compound & space group & case & functional & result \\
\hline
AlCuTe2 & I-42d, no. 122 & Zn atom occupying an Al lattice site & the study of a defect (r2SCAN, against HSE06's band edges) & defect formation energy E_f (E_F at midgap, most favorable chemical potentials) -0.44 eV \\
ScSe2 & C2/m, no. 12 & Ni interstitial defect & the study of a defect (r2SCAN, against HSE06's band edges) & defect formation energy E_f (E_F at midgap, most favorable chemical potentials) 1.23 eV; ΔE_f of the interstitial (E_F at mid-gap, μ of the pure element) 0.25 eV \\
MgHg2CdS4 & I-42m & interstitial Zn & the study of a defect (r2SCAN+rVV10, against HSE06's band edges) & defect formation energy E_f (E_F at midgap, most favorable chemical potentials) 0.79 eV; ΔE_f of the interstitial (E_F at mid-gap, μ of the pure element) -0.68 eV \\
wurtzite AlN & - & Hg atom occupying an Al lattice site & the study of a defect (r2SCAN, against HSE06's band edges) & defect formation energy E_f (E_F at midgap, most favorable chemical potentials) 4.51 eV \\
PtS & P42/m, no. 84 & Mg interstitial defect & the study of a defect (r2SCAN, against HSE06's band edges) & defect formation energy E_f (E_F at midgap, most favorable chemical potentials) 2.19 eV; ΔE_f of the interstitial (E_F at mid-gap, μ of the pure element) -0.20 eV \\
Ga2Se5 & C2/m, no. 12 & H interstitial defect & the study of a defect (r2SCAN+rVV10, against HSE06's band edges) & defect formation energy E_f (E_F at midgap, most favorable chemical potentials) 1.15 eV \\
Zn2SiO4 & R-3, no. 148 & Ag atom occupying a Zn lattice site & the study of a defect (r2SCAN, against HSE06's band edges) & defect formation energy E_f (E_F at midgap, most favorable chemical potentials) 1.97 eV \\
gamma-Ca2GeO4 & - & Cu interstitial defect & the study of a defect (r2SCAN, against HSE06's band edges) & defect formation energy E_f (E_F at midgap, most favorable chemical potentials) 1.72 eV; copper interstitial defect formation energy relative to the pure element, with the Fermi level at midgap 1.72 eV \\